Simulation summary

When the gas-phase oxidative addition of SiH2Cl2 to Mo(C6H6)(CO)2 to form MoH(SiHCl2)(C6H6)(CO)2 is calculated with ωB97M-V//ωB97X-D3(BJ) (remark: this method missed its lab check on transition metals' reaction enthalpies; the bond is only partly broken in the product), the reaction enthalpy at 298 K is -169.5 kJ/mol, the Gibbs energy of reaction at 100 °C and 1 bar is -100.7 kJ/mol, the Gibbs energy of reaction at 200 °C and 1 bar is -81.7 kJ/mol, the Gibbs energy of reaction at 300 °C and 1 bar is -62.7 kJ/mol and the Gibbs energy of reaction at 400 °C and 1 bar is -43.9 kJ/mol. When the gas-phase silylation Ti(CH3)Cl3 + Si2Cl6 → Ti(SiCl3)Cl3 + SiCl3CH3 is calculated with ωB97M-V//ωB97X-D3(BJ) (remark: not checked against measurements), the reaction enthalpy at 298 K is -27.2 kJ/mol, the Gibbs energy of reaction at 100 °C and 1 bar is -27.1 kJ/mol, the Gibbs energy of reaction at 200 °C and 1 bar is -26.4 kJ/mol, the Gibbs energy of reaction at 300 °C and 1 bar is -25.6 kJ/mol and the Gibbs energy of reaction at 400 °C and 1 bar is -24.6 kJ/mol.